Simulation summary

[DFT (PBEsol)] VMo4Si3, (101) film, about 11 Å thick (on the ordered crystal's own axes): density of states within about 0.2 eV of the Fermi energy = 0.847 states/eV per atom
[DFT (r2SCAN)] ZrTiPdIn (P4mm), (110) surface, 12.8 Å film: density of states within about 0.2 eV of the Fermi energy = 0.911 states/eV per atom